{"formula": "β-silicon nitride", "case": "C_Si–C_Si, charge +1, spin 1/2, about Cs symmetry, nucleus: Si with 4 N at 1.72 to 1.76 Å, 3.11 Å from the atom with the most spin, mean of 2 alike", "xc": "HSE", "remark": "the isotropic part lacks core polarization", "²⁹Si A-tensor principal component of least magnitude [MHz]": 1.75, "²⁹Si principal hyperfine coupling constant (intermediate in magnitude) [MHz]": 3.50, "largest-magnitude principal value of the ²⁹Si hyperfine tensor [MHz]": 3.54}
{"formula": "c-silicon", "case": "Feᵢ, charge 0, spin 1, about Td symmetry, nucleus: Si with 4 Si at 2.34 to 2.38 Å and 1 Fe at 2.40 Å, 2.4 Å from the atom with the most spin, mean of 4 alike", "xc": "HSE", "remark": "the isotropic part lacks core polarization", "²⁹Si A-tensor principal component of least magnitude [MHz]": 0.23, "²⁹Si principal hyperfine coupling constant (intermediate in magnitude) [MHz]": 0.23, "largest-magnitude principal value of the ²⁹Si hyperfine tensor [MHz]": 6.57}